Computed values

- InGa$_{2}$AlP$_{4}$ [No. 6], In-site Pb, 1 in 4: r2SCAN+SOC substitution energy E$_{sub}$ 2.10 eV